Simulation summary

| Crystal | Case | Method | Remark | Result |
|---|---|---|---|---|
| α-In2Se3-type monolayer of AlInSeTe2 with Te-Al-Se-In-Te stacking from the bottom | the polar form is the one with its fourfold metal below, uniform polarization reversal at fixed lattice | r2SCAN meta-GGA | not checked against measurements | switching barrier (from the polar form) 340.56 meV per 5-atom cell; switching barrier (back from the reversed form) 35.45 meV per 5-atom cell |
| α-cristobalite SiO2(101) with 2.4 OSiMe3 and 2.4 OH per nm² | N atom (in a molecule with no bond to the surface; bonded to 2 C and Zr; one of 4 alike) of intact adsorbed Zr(NEtMe)4, coverage 0.61 per nm² | r²SCAN on r²SCAN+rVV10 geometries | one of several forms of this termination | Bader charge of N (ground state) -1.32 e; Bader charge of N (with the core hole, counting its charge) -1.22 e; adsorbate's gain of Bader electrons with the core hole (which overstates the charge transfer) 0.06; range of the initial-state N 1s shifts over the like atoms (highest less lowest) 0.09 eV |